{"formula": "MoP (0001) on CaF2 (111)", "xc": "r2SCAN+rVV10 with HSE06 band edges", "remark": "this method failed a lab check: a barrier's change between two metals on one substrate", "electron barrier [eV]": 2.60, "hole barrier [eV]": 6.89}
{"formula": "V8N (100) on rhombohedral LaAlO3 (11-20)", "xc": "r2SCAN+rVV10 with HSE06 band edges", "remark": "this method failed a lab check: a barrier's change between two metals on one substrate", "electron barrier [eV]": 1.00, "hole barrier [eV]": 4.24}
{"formula": "V3Sn (100) on RbI (100)", "xc": "r2SCAN+rVV10 with HSE06 band edges", "remark": "this method failed a lab check: a barrier's change between two metals on one substrate", "electron barrier [eV]": 1.39, "hole barrier [eV]": 3.21}
{"formula": "Pd(001) on ZnTiO3(10−14) (ilmenite structure)", "xc": "r2SCAN+rVV10 with HSE06 band edges", "electron barrier [eV]": 2.01}
{"formula": "IrTe2/1L-HfS2 contact", "xc": "r2SCAN+rVV10 with HSE06 band edges", "remark": "this method failed a lab check: a barrier's change between two contacts, against spectra", "electron barrier [eV]": 0.299, "hole barrier [eV]": 1.75}
{"formula": "Mg/SiGe (110)", "xc": "r2SCAN with HSE06 band edges", "remark": "this method failed a lab check: a barrier's change between two contacts on one III–V crystal; this method failed a lab check: a barrier's change between two nitrides or other such compounds on Si or Ge", "electron barrier [eV]": 0.628, "hole barrier [eV]": 0.406}
{"formula": "PdCu3 (111) on CaMg2N2 (0001)", "xc": "r2SCAN+rVV10 with HSE06 band edges", "remark": "this method failed a lab check: a barrier's change between two metals on one substrate", "electron barrier [eV]": 2.52, "hole barrier [eV]": 0.787}
{"formula": "Ti5Al2C3 (0001) on CdCN2 (01-12)", "xc": "r2SCAN+rVV10 with HSE06 band edges", "remark": "this method failed a lab check: a barrier's change between two metals on one substrate", "electron barrier [eV]": 1.54, "hole barrier [eV]": 2.05}
{"formula": "Zn(0001) on LiNbO3(11−20) (lithium niobate structure)", "xc": "r2SCAN+rVV10 with HSE06 band edges", "electron barrier [eV]": 0.585}
{"formula": "BaAg5 (0001) on MoSe2 (0001)", "xc": "r2SCAN+rVV10 with HSE06 band edges", "remark": "this method failed a lab check: a barrier's change between two metals on one substrate", "electron barrier [eV]": 0.363, "hole barrier [eV]": 1.04}
{"formula": "PdSb2 (110) on UN2 (110)", "xc": "r2SCAN+rVV10 with HSE06 band edges", "remark": "this method failed a lab check: a barrier's change between two metals on one substrate", "electron barrier [eV]": 0.184, "hole barrier [eV]": 1.16}
{"formula": "Al (100) on Ag3PO4 (100)", "xc": "r2SCAN+rVV10 with HSE06 band edges", "remark": "this method failed a lab check: a barrier's change between two metals on one substrate", "electron barrier [eV]": 0.0468, "hole barrier [eV]": 1.72}
{"formula": "Ta/Si (100)", "xc": "r2SCAN with HSE06 band edges", "electron barrier [eV]": 0.366, "hole barrier [eV]": 0.753, "expt.": "Ta on Si: Schottky barrier for electrons = 0.59 eV (n-type Si, contact is silicide formed by reaction of the metal)"}
{"formula": "Au (111)/1L-PtS2 contact", "xc": "r2SCAN+rVV10 with HSE06 band edges", "remark": "this method failed a lab check: a barrier's change between two contacts, against spectra", "electron barrier [eV]": 0.834, "hole barrier [eV]": 1.82}
{"formula": "Ta2B (001) on Sb2Se3 (100)", "xc": "r2SCAN+rVV10 with HSE06 band edges", "remark": "this method failed a lab check: a barrier's change between two metals on one substrate", "electron barrier [eV]": 0.763, "hole barrier [eV]": 0.577}
{"formula": "Sn (100)/1L-phosphorene contact", "xc": "r2SCAN+rVV10 with HSE06 band edges", "remark": "this method failed a lab check: a barrier's change between two contacts, against spectra", "electron barrier [eV]": 0.499, "hole barrier [eV]": 1.02}
{"formula": "Zr5Si3 (10-10) on ScPtSb (110)", "xc": "r2SCAN+rVV10 with HSE06 band edges", "remark": "this method failed a lab check: a barrier's change between two metals on one substrate", "electron barrier [eV]": 0.920, "hole barrier [eV]": -0.143}
{"formula": "TaO2 (100) on ScAlO3 (100)", "xc": "r2SCAN+rVV10 with HSE06 band edges", "remark": "this method failed a lab check: a barrier's change between two metals on one substrate", "electron barrier [eV]": 2.20, "hole barrier [eV]": 4.34}
{"formula": "Cu3Au (100) on CdP2 (100)", "xc": "r2SCAN+rVV10 with HSE06 band edges", "remark": "this method failed a lab check: a barrier's change between two metals on one substrate", "electron barrier [eV]": 0.873, "hole barrier [eV]": 1.24}
{"formula": "TiAl (101) on Si2N2O (100)", "xc": "r2SCAN+rVV10 with HSE06 band edges", "remark": "this method failed a lab check: a barrier's change between two metals on one substrate", "electron barrier [eV]": 3.55, "hole barrier [eV]": 3.10}
{"formula": "TiSe2/1L-SnS contact", "xc": "r2SCAN+rVV10 with HSE06 band edges", "remark": "this method failed a lab check: a barrier's change between two contacts, against spectra", "electron barrier [eV]": 1.85, "hole barrier [eV]": 0.283}
{"formula": "WSi2 (101) on Pb2OClF (001), coincidence cell 4", "xc": "r2SCAN+rVV10 with HSE06 band edges", "remark": "this method failed a lab check: a barrier's change between two metals on one substrate", "electron barrier [eV]": 0.713, "hole barrier [eV]": 2.62}
{"formula": "P-6m2 WC(10-10) on P-4m2 Si3Ge(210) [diamond structure (310)]", "xc": "r2SCAN+rVV10 with HSE06 band edges", "remark": "this method failed a lab check: a barrier's change between two metals on one substrate", "electron barrier [eV]": 0.288, "hole barrier [eV]": 0.537}
{"formula": "Ru (10-11) on cubic ZnS (110)", "xc": "r2SCAN+rVV10 with HSE06 band edges", "remark": "this method failed a lab check: a barrier's change between two metals on one substrate", "electron barrier [eV]": 0.867, "hole barrier [eV]": 2.54}
{"formula": "ThN (100) on BaHfN2 (001)", "xc": "r2SCAN+rVV10 with HSE06 band edges", "remark": "this method failed a lab check: a barrier's change between two metals on one substrate", "electron barrier [eV]": 0.182, "hole barrier [eV]": 1.96}
{"formula": "Ag (100)/1L-MoS2 contact", "xc": "r2SCAN+rVV10 with HSE06 band edges", "remark": "this method failed a lab check: a barrier's change between two contacts, against spectra", "electron barrier [eV]": 0.412, "hole barrier [eV]": 1.67}
{"formula": "Os (10-11) on 6H SiC (10-10)", "xc": "r2SCAN+rVV10 with HSE06 band edges", "remark": "this method failed a lab check: a barrier's change between two metals on one substrate", "electron barrier [eV]": 1.56, "hole barrier [eV]": 1.36}
{"formula": "TaSi2/Ge (110)", "xc": "r2SCAN with HSE06 band edges", "electron barrier [eV]": 0.683, "hole barrier [eV]": -0.0305}
{"formula": "Yb/Si (110)", "xc": "r2SCAN with HSE06 band edges", "electron barrier [eV]": 0.446, "hole barrier [eV]": 0.672, "expt.": "Yb on Si (amorphous, a-Si:H): Schottky barrier for holes = 0.98 eV (film, hydrogenated amorphous Si, p-type, no intentional insulating layer, dark I-V)"}
{"formula": "P63/mmc Nb2AlC(0001) on Pnma CaSc2O4(100)", "xc": "r2SCAN+rVV10 with HSE06 band edges", "remark": "this method failed a lab check: a barrier's change between two metals on one substrate", "electron barrier [eV]": 2.01, "hole barrier [eV]": 3.18}
{"formula": "TaSe2/1L-SnSe2 contact", "xc": "r2SCAN+rVV10 with HSE06 band edges", "remark": "this method failed a lab check: a barrier's change between two contacts, against spectra", "electron barrier [eV]": 0.508, "hole barrier [eV]": 0.927}
{"formula": "Fm-3m VN(100) on I4/m Ba2CaWO6(001)", "xc": "r2SCAN+rVV10 with HSE06 band edges", "remark": "this method failed a lab check: a barrier's change between two metals on one substrate", "electron barrier [eV]": 0.860, "hole barrier [eV]": 3.38}